crystal & symmetry & system & observed & theory & result \\
\hline
MnFeB₂ & - & (100)-oriented film, ≈7-Å-thick layer with the outermost Fe substituted by Ru, indices in the ordered crystal's lattice basis & - & DFT (PBEsol) & calculated E_gap 0.0 eV \\
1T-titanium diselenide & - & - & - & PBE+D3(BJ) & average DOS within approximately ±0.2 eV of the Fermi level 0.314 states/eV per atom; average electron speed at the Fermi level 4.187 10⁵ m/s \\
In₂TeS(100) & Pmn2₁, orthorhombic & 6.4 Å slab & - & DFT (PBE) & mean nearest-neighbour (NN) spacing 2.633 angstrom; geometric slab thickness excluding atomic radii 5.431 angstrom; minimum nearest-neighbour distance 2.402 angstrom \\
MgO & Fm-3m & (001) surface, 6.3 Å film & MgO (Fm-3m): ionisation energy = 6.7 eV (MIES) & DFT-LDA & E_vac − E_VBM 5.4 eV \\
PdCrSb₂(101̄0) & P3̄m1, trigonal & 14.1 Å slab & - & DFT (PBEsol) & magnetization M 0.8 μ_B/atom \\
PtSeTe(112̄0) & P3m1, trigonal & 7.8 Å slab & - & optB88-vdW & specific surface energy 1.0 J/m² \\
hexagonal zinc sulfide & - & - & band gap = 3.91 eV (2H, 2 K, gap at Gamma) & PBE0@PBE & calculated E_gap 4.0 eV \\
BiGaO₃(112̄0) & R3c, rhombohedral & 8.3 Å slab & - & DFT (PBEsol) & calculated E_gap 2.3 eV \\